formula	method	shortest adsorbate-to-substrate C–Ru bond distance [Å]	largest C-C bond length inside the adsorbate [Å]	internal C-H bond length of the adsorbate [Å]
CCHCC adsorbed on the Ru(10-11) surface	rev-vdW-DF2	1.95	1.45	1.09